Simulation summary

## ordered Rb0.5K0.5Ba0.5Sr0.5Br3 [#146]
PBEsol results
Voigt–Reuss–Hill shear modulus: 5.03 GPa
VRH Young's modulus: 13.72 GPa
elastic stiffness c11: 26.27 GPa
elastic stiffness c12: 16.73 GPa
elastic stiffness c13: 13.35 GPa

## Sn3AsO4F3 [#146]
r2SCAN results
static dielectric constant: 16.5

## BiCa4Te2Br [#139]
PBEsol+D3 results
computed band gap: 1.03 eV

## NbSi5C6 [#156]
r2SCAN+SOC results
formation energy per atom: -0.20 eV per atom

## Cr10WRe [#12]
LDA results
remark: doubtful: it includes the strain energy of another functional's geometry
formation energy referenced to the Cmmm phases of WCr5 and ReCr5: -3.967 meV/atom

## SnLa2Se4 [#12]
PBEsol results
bulk elastic modulus: 38 GPa

## Zr3C [#71], constrained to the Ti3C lattice
PBEsol results
computed band gap: 0.00 eV

## TiIr [Cmmm]
HSE06 results
remark: without LO-TO splitting
maximum zone-center phonon frequency (no LO-TO splitting): 326 1/cm

## Be4IrAl [F-43m]
RPA@r2SCAN results
formation energy per atom: -0.61 eV per atom

## SrCaTe2 [R3m]
LDA results
computed band gap: 1.68 eV

## ordered HfSiSe0.5S0.5 [#99]
PET-OMAD-S (machine-learned potential) results
remark: without LO-TO splitting
maximum zone-center phonon frequency (no LO-TO splitting): 355 1/cm

## Bi2LaAs [#12]
LDA results
density of states within about 0.4 eV of the Fermi energy: 0.534 states/eV per atom

## In4Al2P3Sb3 [P3m1]
mBEEF results
formation energy per atom: -0.26 eV per atom

## Ga2Pd2LuBa [#164]
WC results
density of states within about 0.2 eV of the Fermi energy: 0.720 states/eV per atom

## beta-Ge3N4 [P63/m]
PBEsol results
static dielectric constant: 10.2
experiment: Ge3N4 (phase not stated): static permittivity = 6.5 (film)

## ordered Hg0.5Zn0.5Se [#31]
evGW@r2SCAN results
computed lowest direct band-gap energy E_dir: 0.634 eV